Relaxed structures from a DFT study of an In vacancy near the interface of HfO2 on In-terminated InAs(001)

They can include metastable forms and reference structures, such as a clean host or a free molecule. Learned potentials proposed many of the starting structures, and made any amorphous part.

A periodic cell (As40H2Hf42In47O95, charge -3), relaxed in HSE06:
226
Lattice="12.2171 0 0 0 12.2171 0 -0.5656 0.4822 28.2393" pbc="T T T"
In 0.387 9.791 0.049
In 5.91 9.314 0.087
In 11.88 2.664 0.192
In 5.898 3.196 0.436
In 8.807 6.806 0.404
In 9.344 11.882 0.572
In 3.125 5.787 0.658
As 4.337 1.377 1.593
As 10.758 7.981 1.663
As 1.167 4.453 1.753
As 7.467 4.901 1.76
As 4.446 7.795 1.823
As 7.347 10.751 1.835
As 1.728 11.178 1.804
As 10.342 1.601 2.004
In 2.939 2.988 3.158
In 11.964 6.192 3.187
In 5.853 0.181 3.31
In 9.033 9.218 3.259
In 2.782 9.334 3.277
In 12.122 12.259 3.295
In 8.839 3.264 3.36
In 5.955 6.325 3.394
As 4.34 4.692 4.761
As 10.489 4.712 4.848
As 1.314 7.69 4.784
As 10.482 10.816 4.836
As 1.361 1.657 4.857
As 7.388 1.665 4.894
As 7.513 7.8 4.914
As 4.421 10.78 4.875
In 5.846 3.217 6.349
In 12.066 3.198 6.339
In 2.85 6.216 6.32
In 12.026 9.253 6.296
In 2.874 12.323 6.336
In 8.973 0.133 6.353
In 8.991 6.227 6.391
In 5.96 9.328 6.402
As 4.333 1.685 7.908
As 10.53 1.656 7.872
As 7.396 4.737 7.896
As 1.309 4.762 7.934
As 4.392 7.755 7.871
As 10.516 7.766 7.911
As 1.356 10.765 7.864
As 7.492 10.828 7.968
In 8.993 3.219 9.329
In 2.827 3.226 9.435
In 5.888 6.271 9.439
In 2.887 9.27 9.417
In -0.188 12.282 9.357
In 5.879 12.369 9.38
In -0.191 6.302 9.484
In 9.008 9.248 9.476
As 7.453 1.705 10.816
As 1.271 1.65 10.893
As 10.415 4.784 10.949
As 4.424 10.793 10.948
As 4.306 4.815 10.994
As 1.345 7.83 11.047
As 7.411 7.765 11.03
As 10.639 10.703 10.979
In 8.928 12.244 12.198
In 5.979 3.291 12.312
In 11.926 3.181 12.367
In 2.836 12.345 12.357
In 2.807 6.331 12.633
In 8.923 6.263 12.593
In 5.968 9.356 12.594
In -0.015 9.361 12.747
As 4.493 1.663 13.677
As 10.221 1.683 13.723
As 1.248 4.587 13.997
As 7.731 10.782 13.962
As 7.324 4.693 14.123
As 10.589 7.649 14.15
As 4.299 7.961 14.175
As 1.515 11.065 14.225
In 6.011 12.352 15.134
In 3.095 3.179 15.233
In 11.827 0.444 15.306
In 8.531 2.749 15.483
In 11.542 5.547 15.502
In 5.59 6.107 15.501
In 9.486 9.381 15.786
In 3.228 9.735 15.957
O 11.101 10.805 16.02
O 10.093 4.154 16.094
O 3.917 4.919 16.061
O 5.117 10.846 16.241
O 6.661 1.703 16.442
O 2.695 1.753 16.61
O -0.156 1.997 16.787
H 8.17 9.32 16.886
O 9.406 1.75 17.157
O 1.565 9.296 17.309
O 10.874 8.386 17.532
O 5.613 6.366 17.636
O 8.419 6.57 17.643
O 11.784 5.397 17.67
Hf -0.255 10.164 17.748
Hf 10.706 3.256 17.819
O 4.106 9.086 17.822
Hf 1.444 1.725 18.044
Hf 3.854 5.329 18.078
Hf 5.642 10.401 18.213
Hf 5.822 1.835 18.29
O 4.698 3.398 18.316
O 0.787 11.971 18.294
Hf 10.229 6.743 18.483
O 10.09 10.909 18.55
O 7.505 11.429 18.477
O 4.879 12.317 18.524
O 2.278 3.968 18.554
O 2.294 6.589 18.683
Hf 9.056 0.523 18.763
Hf 7.076 6.843 19.002
O 6.898 8.925 18.97
O 9.732 4.622 19.11
Hf 2.56 8.721 19.114
O 7.551 2.053 19.244
O 0.101 3.127 19.192
Hf 0.762 5.199 19.453
O 10.021 2.151 19.608
O 2.614 1.378 19.676
O 0.46 9.638 19.668
Hf 8.614 9.996 19.71
O 8.994 7.793 19.835
O 2.879 10.644 19.784
O 11.745 6.912 19.932
O 4.362 5.182 20.038
O 7.228 5.098 20.058
Hf 3.495 3.26 20.241
O 4.309 8.002 20.222
Hf 8.46 3.531 20.307
O 5.326 10.502 20.277
O 5.062 1.92 20.426
Hf 1.192 11.525 20.456
Hf 4.217 12.178 20.507
O 11.724 0.363 20.554
O 8.986 11.865 20.647
O 2.148 4.95 20.973
Hf 11.514 2.411 21.116
O 1.81 7.886 21.098
O 10.198 9.556 21.179
Hf -0.091 8.456 21.276
O -0.306 4.61 21.366
Hf 3.463 6.565 21.425
O 6.847 7.336 21.447
Hf 5.607 8.965 21.567
O 7.659 9.786 21.705
O 2.591 12.264 21.827
O 1.185 2.595 21.859
O 9.727 3.295 21.927
O 6.95 3.304 22.025
O 8.851 5.875 22.017
Hf 8.851 7.98 21.99
O 5.756 12.375 21.973
O 0.355 10.478 22.14
Hf 10.491 11.56 22.07
O 3.733 2.922 22.27
Hf 6.886 5.317 22.332
O 4.985 5.644 22.524
O 10.827 7.454 22.602
O 11.163 1.185 22.7
Hf 5.493 1.976 22.661
Hf 10.518 5.1 22.817
O 4.239 8.073 22.82
Hf 1.379 4.556 22.864
Hf 2.261 1.548 23.285
O 2.699 5.964 23.285
O 5.563 10.123 23.324
Hf 7.122 11.453 23.328
O 8.939 12.38 23.26
O 0.035 5.67 23.839
O 8.583 8.028 23.943
O 10.729 10.652 23.94
O 4.015 1.072 24.119
Hf 9.88 1.897 24.107
O 11.079 3.521 24.111
O 6.606 1.046 24.199
O 1.892 3.324 24.309
O 6.91 5.327 24.325
O 1.047 0.455 24.42
Hf 4.492 6.261 24.417
Hf 0.601 10.64 24.373
O 2.661 10.539 24.53
O 0.316 8.607 24.64
O 9.802 5.702 24.677
Hf 4.205 9.311 24.662
Hf 10.587 7.789 24.786
O 8.348 2.915 24.959
O 7.766 10.548 25.04
O 5.76 7.865 25.113
O 3.148 7.696 25.255
O 4.169 4.641 25.395
O 10.666 0.914 25.564
Hf 11.613 4.793 25.731
Hf 7.566 8.547 25.713
Hf 8.218 4.784 25.883
Hf 9.787 11.2 25.877
O 9.684 9.06 26.016
Hf 3.644 12.314 26.01
Hf 6.935 1.712 26.105
O 1.346 5.457 26.246
Hf 1.268 7.512 26.168
O -0.259 11.035 26.18
Hf 2.579 3.851 26.306
O 11.49 6.812 26.251
O 2.584 1.858 26.393
O 4.661 10.392 26.385
Hf 0.617 0.938 26.541
O 0.357 3.174 26.63
O 8.112 6.675 26.624
O 8.28 0.468 26.764
O 5.261 0.979 26.805
O 10.029 4.283 26.945
O 6.847 3.564 27.019
O 2.056 11.797 27.031
H 2.843 7.084 27.381
O 0.914 8.65 27.651
O 7.059 8.82 27.672
O 10.019 11.007 27.881
O 3.472 4.484 28.047
O -0.275 1.155 28.235

A periodic cell (As40H2Hf42In47O95, charge -3), relaxed in HSE06:
226
Lattice="12.2171 0 0 0 12.2171 0 -0.5656 0.4822 28.2393" pbc="T T T"
In 0.272 9.614 0.136
In 5.926 9.686 0.114
In 11.811 2.838 0.277
In 5.876 3.12 0.408
In 8.666 6.885 0.434
In 9.843 12.166 0.395
In 2.784 6.563 0.823
As 4.344 1.366 1.687
As 1.245 4.628 1.743
As 7.366 4.935 1.746
As 10.704 7.973 1.669
As 7.635 11.026 1.704
As 1.657 11.253 1.691
As 4.558 8.086 1.916
As 10.396 1.784 2.168
In 3.027 3.126 3.129
In 11.977 6.248 3.232
In 9.052 9.397 3.212
In -0.048 0.132 3.348
In 6.008 0.217 3.281
In 2.859 9.574 3.292
In 8.793 3.428 3.417
In 5.898 6.389 3.4
As 1.348 7.842 4.738
As 1.425 1.773 4.843
As 4.344 4.778 4.817
As 7.532 7.895 4.846
As 7.411 1.758 4.931
As 10.491 4.814 4.897
As 4.494 10.925 4.911
As 10.523 10.895 4.861
In 12.076 3.252 6.337
In 2.832 6.334 6.311
In 12.057 9.329 6.313
In 2.914 0.226 6.352
In 9.001 0.213 6.365
In 5.858 3.29 6.382
In 8.982 6.354 6.393
In 5.975 9.366 6.388
As 10.558 1.716 7.891
As 1.317 4.834 7.923
As 7.419 4.821 7.901
As 4.408 7.814 7.88
As 10.537 7.844 7.923
As 1.399 10.844 7.863
As 4.359 1.764 7.954
As 7.506 10.88 7.957
In 9.006 3.281 9.326
In 5.899 0.189 9.388
In 2.829 3.302 9.445
In 5.893 6.32 9.45
In 2.906 9.329 9.422
In -0.16 12.331 9.364
In -0.189 6.348 9.486
In 9.016 9.312 9.48
As 7.474 1.749 10.814
As 1.289 1.7 10.903
As 10.431 4.822 10.96
As 4.321 4.858 11.013
As 7.432 7.804 11.032
As 1.364 7.865 11.044
As 10.664 10.743 10.983
As 4.445 10.832 10.964
In 8.956 12.29 12.186
In 5.992 3.319 12.318
In 11.932 3.211 12.38
In 2.842 12.376 12.362
In 8.93 6.29 12.598
In 2.81 6.358 12.642
In 5.974 9.366 12.599
In -0.005 9.373 12.748
As 4.504 1.686 13.68
As 10.237 1.701 13.741
As 7.736 10.824 13.943
As 1.251 4.61 14.015
As 7.343 4.702 14.134
As 10.597 7.659 14.16
As 4.316 7.965 14.184
As 1.526 11.072 14.224
In 6.002 12.361 15.136
In 3.083 3.171 15.243
In 11.829 0.421 15.306
In 8.53 2.737 15.499
In 11.529 5.541 15.518
In 5.593 6.094 15.507
In 9.438 9.431 15.712
In 3.23 9.727 15.951
O 11.094 10.783 16.018
O 10.092 4.133 16.115
O 3.918 4.907 16.064
O 5.133 10.834 16.23
O 6.671 1.698 16.452
O 2.683 1.72 16.597
O -0.163 1.959 16.799
H 8.192 9.271 16.884
O 9.401 1.722 17.177
O 1.569 9.257 17.297
O 5.617 6.33 17.645
O 10.896 8.336 17.562
O 11.781 5.36 17.683
O 8.426 6.519 17.659
Hf -0.267 10.108 17.741
Hf 10.703 3.22 17.832
O 4.117 9.063 17.803
Hf 1.441 1.669 18.041
Hf 3.858 5.294 18.083
Hf 5.66 10.371 18.196
Hf 5.833 1.815 18.297
O 4.698 3.366 18.309
O 0.792 11.923 18.293
O 2.277 3.927 18.549
Hf 10.231 6.708 18.5
O 7.522 11.386 18.491
O 4.897 12.293 18.511
O 10.103 10.87 18.556
O 2.282 6.541 18.676
Hf 9.073 0.478 18.782
Hf 7.08 6.798 19.012
O 6.896 8.882 18.98
O 9.74 4.576 19.143
Hf 2.567 8.676 19.09
O 0.109 3.077 19.194
O 7.553 2.012 19.272
Hf 0.763 5.152 19.448
O 10.025 2.109 19.631
O 2.606 1.314 19.681
O 0.462 9.588 19.667
Hf 8.623 9.946 19.718
O 9.003 7.76 19.846
O 2.891 10.594 19.763
O 4.353 5.133 20.048
O 11.742 6.843 19.968
O 7.228 5.055 20.066
Hf 3.476 3.22 20.241
O 4.314 7.926 20.173
Hf 8.451 3.492 20.33
O 5.333 10.471 20.251
O 5.043 1.894 20.435
Hf 1.207 11.461 20.45
Hf 4.222 12.14 20.491
O 11.74 12.507 20.567
O 9.026 11.817 20.663
O 2.129 4.901 20.975
Hf 11.53 2.352 21.111
O 1.82 7.847 21.087
O 10.215 9.504 21.207
Hf -0.079 8.405 21.282
O -0.306 4.511 21.397
Hf 3.454 6.521 21.423
O 6.862 7.284 21.441
Hf 5.609 8.903 21.499
O 7.669 9.739 21.671
O 2.623 12.167 21.837
O 1.197 2.489 21.867
O 9.704 3.221 21.98
O 6.95 3.288 22.045
O 8.865 5.83 22.041
Hf 8.857 7.939 22.014
O 5.753 12.359 21.96
Hf 10.537 11.484 22.084
O 0.374 10.409 22.161
O 3.69 2.942 22.264
Hf 6.885 5.292 22.36
O 4.981 5.622 22.541
O 11.116 1.145 22.671
Hf 5.45 1.96 22.674
O 10.845 7.428 22.651
Hf 10.532 5.046 22.838
O 4.2 8.062 22.756
Hf 1.414 4.432 22.872
O 5.57 10.072 23.213
Hf 2.29 1.43 23.309
O 2.681 5.904 23.284
Hf 7.082 11.432 23.279
O 8.955 12.245 23.263
O 0.061 5.566 23.829
Hf 9.755 1.892 23.96
O 8.56 8.023 23.956
O 10.785 10.591 24.038
O 4.082 1.118 24.077
O 6.694 1.062 24.151
O 11.029 3.46 24.158
O 1.837 3.16 24.337
O 0.909 12.623 24.327
O 6.905 5.296 24.352
Hf 4.429 6.159 24.442
Hf 0.67 10.599 24.449
Hf 4.249 9.283 24.589
O 9.825 5.708 24.696
O 0.338 8.569 24.74
Hf 10.568 7.776 24.818
O 2.69 10.576 24.802
O 8.367 2.981 24.944
O 5.724 7.781 25.048
O 7.764 10.529 25.005
O 3.144 7.667 25.265
O 10.599 0.841 25.4
O 4.081 4.52 25.363
Hf 11.621 4.765 25.723
Hf 7.443 8.548 25.733
Hf 9.623 11.133 25.75
Hf 8.217 4.833 25.912
O 9.638 9.039 26.023
O 5.103 10.412 25.986
Hf 7 1.784 26.057
O 1.393 5.34 26.17
Hf 1.324 7.375 26.165
Hf 2.531 3.629 26.343
O 11.528 6.767 26.258
O 0.163 11.114 26.35
Hf 3.825 12.162 26.273
Hf 0.238 1.012 26.371
O 2.307 1.391 26.476
O 8.062 6.722 26.636
O 8.31 0.499 26.704
O 5.263 1.216 26.721
O 0.324 3.139 26.685
O 6.92 3.602 27.039
O 10.039 4.326 26.983
H 2.873 6.726 27.448
O 6.939 8.866 27.672
O 10.048 10.958 27.716
O 0.99 8.448 27.805
O 11.377 1.208 28.02
O 3.446 4.103 27.958
O 3.687 11.342 27.986

A periodic cell (As40H2Hf42In47O95, net moment 1 μB), relaxed in HSE06:
226
Lattice="12.2171 0 0 0 12.2171 0 -0.5656 0.4822 28.2393" pbc="T T T"
In 5.925 9.543 0.086
In 11.879 3.125 0.316
In 8.647 6.824 0.442
In 9.229 11.921 0.424
In 2.677 6.585 0.829
As 2.665 12.192 0.811
As 7.24 4.905 1.595
As 10.624 7.981 1.643
As 10.432 1.59 1.792
As 7.181 11.093 1.818
As 1.332 4.575 1.857
As 4.496 8.073 1.864
As 1.281 10.582 2.005
In 3.274 2.845 3.136
In 8.82 3.246 3.169
In 11.936 6.243 3.245
In 8.907 9.414 3.205
In 5.479 0.677 3.253
In 5.854 6.352 3.339
In 12.049 0.123 3.364
In 2.922 9.321 3.57
As 1.385 1.732 4.744
As 10.377 4.738 4.736
As 7.374 1.751 4.792
As 4.313 4.757 4.756
As 1.278 7.714 4.842
As 7.457 7.857 4.784
As 10.424 10.868 4.819
As 4.431 11 4.87
In 12.014 3.248 6.246
In 8.907 0.197 6.332
In 5.888 3.314 6.329
In 8.935 6.299 6.326
In 11.983 9.315 6.328
In 5.947 9.394 6.341
In 2.802 0.202 6.377
In 2.808 6.224 6.381
As 10.506 1.709 7.802
As 4.378 7.82 7.816
As 4.344 1.763 7.859
As 1.252 4.747 7.903
As 7.399 4.819 7.875
As 10.472 7.79 7.868
As 1.322 10.82 7.856
As 7.457 10.868 7.922
In 8.992 3.274 9.303
In 11.987 12.34 9.344
In 5.848 0.193 9.354
In 2.821 3.253 9.424
In 5.862 6.328 9.422
In 2.868 9.307 9.405
In 11.993 6.323 9.458
In 8.977 9.287 9.451
As 7.446 1.74 10.768
As 1.262 1.675 10.874
As 10.41 4.807 10.942
As 10.626 10.723 10.941
As 4.412 10.822 10.926
As 4.3 4.843 10.968
As 1.329 7.843 11.007
As 7.409 7.788 11.007
In 8.95 12.302 12.144
In 5.985 3.321 12.292
In 2.812 12.355 12.349
In 11.927 3.204 12.364
In 2.789 6.344 12.61
In 8.915 6.283 12.592
In 5.934 9.34 12.563
In -0.023 9.366 12.726
As 4.483 1.683 13.648
As 10.238 1.685 13.731
As 7.686 10.845 13.88
As 1.24 4.609 14.004
As 7.336 4.684 14.128
As 10.576 7.674 14.155
As 4.293 7.952 14.175
As 1.528 11.048 14.228
In 5.971 12.366 15.121
In 3.078 3.172 15.22
In 11.85 0.419 15.287
In 8.546 2.731 15.487
In 11.522 5.551 15.509
In 5.577 6.079 15.482
In 9.375 9.535 15.581
In 3.249 9.717 15.95
O 11.077 10.805 16.048
O 10.104 4.129 16.137
O 3.919 4.887 16.103
O 5.163 10.82 16.252
O 6.667 1.678 16.46
O 2.744 1.751 16.636
O -0.136 1.961 16.814
H 8.308 9.326 16.918
O 9.415 1.716 17.199
O 1.595 9.268 17.329
O 10.957 8.335 17.639
O 11.807 5.351 17.717
O 5.636 6.328 17.655
O 8.464 6.525 17.66
Hf -0.262 10.097 17.731
Hf 10.731 3.215 17.827
O 4.138 9.05 17.845
Hf 1.472 1.681 18.044
Hf 3.893 5.295 18.1
Hf 5.686 10.358 18.195
Hf 5.848 1.802 18.284
O 0.828 11.935 18.326
O 4.729 3.371 18.376
Hf 10.267 6.706 18.507
O 7.543 11.394 18.536
O 4.915 12.277 18.534
O 2.31 3.926 18.605
O 10.13 10.895 18.623
O 2.316 6.543 18.727
Hf 9.086 0.496 18.795
Hf 7.11 6.81 18.98
O 6.941 8.879 18.965
Hf 2.586 8.678 19.1
O 0.131 3.075 19.223
O 9.754 4.571 19.16
O 7.562 2.021 19.275
Hf 0.793 5.151 19.46
O 2.609 1.308 19.717
O 10.04 2.107 19.661
O 0.494 9.607 19.683
Hf 8.652 9.957 19.712
O 2.921 10.582 19.811
O 9.02 7.755 19.879
O 11.768 6.84 19.992
O 4.374 5.144 20.097
O 7.252 5.084 20.102
Hf 3.515 3.226 20.253
Hf 8.482 3.492 20.32
O 4.324 7.934 20.273
O 5.36 10.436 20.277
Hf 1.236 11.503 20.41
O 5.068 1.874 20.457
Hf 4.251 12.111 20.491
O 11.746 12.521 20.595
O 9 11.83 20.74
O 2.162 4.902 21.041
Hf 11.553 2.368 21.12
O 1.831 7.833 21.165
O 10.213 9.518 21.227
Hf -0.058 8.406 21.256
O -0.274 4.529 21.401
Hf 3.466 6.513 21.479
O 6.863 7.313 21.502
Hf 5.602 8.913 21.572
O 7.663 9.758 21.741
O 1.203 2.516 21.948
O 2.651 12.192 21.862
O 5.817 12.317 21.933
O 9.731 3.243 21.994
O 6.972 3.288 22.034
Hf 8.871 7.952 22.014
O 8.867 5.852 22.086
Hf 10.558 11.494 22.071
O 0.394 10.438 22.164
O 3.745 2.882 22.307
Hf 6.881 5.308 22.291
Hf 5.527 1.94 22.595
O 4.986 5.593 22.586
O 10.858 7.432 22.642
O 11.136 1.154 22.697
Hf 10.569 5.09 22.799
Hf 1.433 4.463 22.916
O 4.244 8.035 22.886
Hf 7.157 11.387 23.197
Hf 2.348 1.446 23.293
O 5.568 10.112 23.328
O 2.761 5.857 23.415
O 9.035 12.224 23.436
O 0.088 5.623 23.848
Hf 9.81 1.934 23.97
O 8.628 8.052 23.989
O 10.808 10.535 23.998
O 4.116 1.013 24.136
O 6.728 1.075 24.085
O 11.109 3.49 24.14
O 6.83 5.388 24.349
Hf 0.692 10.558 24.333
O 0.956 12.613 24.322
O 1.991 3.23 24.381
Hf 4.568 6.203 24.495
O 9.848 5.725 24.668
O 0.418 8.552 24.691
Hf 4.25 9.283 24.665
O 2.714 10.592 24.745
Hf 10.624 7.834 24.781
O 8.392 3.034 24.878
O 7.758 10.524 25.014
O 5.771 7.856 25.145
O 3.209 7.662 25.339
O 10.618 0.952 25.517
Hf 11.586 4.787 25.708
Hf 7.556 8.564 25.746
Hf 9.654 11.201 25.66
O 4.205 4.758 25.848
Hf 8.25 4.898 25.807
Hf 6.976 1.821 25.948
Hf 1.346 7.341 26.121
O 9.74 9.112 26.055
Hf 3.828 12.282 26.069
O 11.533 6.801 26.225
O 0.028 11.058 26.229
Hf 0.326 0.958 26.25
O 2.36 1.501 26.262
O 1.336 5.301 26.251
O 4.864 10.431 26.291
Hf 2.443 3.6 26.407
O 8.229 0.525 26.615
O 8.106 6.736 26.63
O 5.282 1.177 26.71
O 0.224 3.075 26.72
O 6.896 3.687 26.861
O 10.032 4.415 26.992
H 2.865 6.632 27.509
O 0.977 8.429 27.736
O 7.029 8.901 27.691
O 10.018 11.179 27.687
In 5.185 4.42 27.857
O 3.016 11.693 27.898
O 3.367 3.59 28.141
In -0.502 9.967 28.15
O 0.581 0.84 28.205
